[r²SCAN+rVV10] Sc2TeS2 [Immm]: thermal pressure coefficient along the a axis at room temperature = 1.4 MPa/K, b-axis thermal pressure coefficient at room temperature = 1.4 MPa/K, ∂Pc/∂T at constant strain at room temperature = 1.4 MPa/K
[DFT (r2SCAN)] calcio-olivine (C2S): thermal pressure coefficient along the a axis at room temperature = 2.0 MPa/K, b-axis thermal pressure coefficient at room temperature = 2.6 MPa/K, ∂Pc/∂T at constant strain at room temperature = 2.4 MPa/K
[DFT (r2SCAN)] rhombohedral PtZnSr3O6 [#167]: thermal pressure coefficient along the a axis at room temperature = 4.8 MPa/K, b-axis thermal pressure coefficient at room temperature = 4.8 MPa/K, ∂Pc/∂T at constant strain at room temperature = 4.8 MPa/K